First-principles data

When an ultrathin sheet of Hf$_{2}$ZrS$_{4}$Se$_{2}$ (space group C2) (3-layer) is calculated with HSEsol, the ionization energy is 6.66 eV.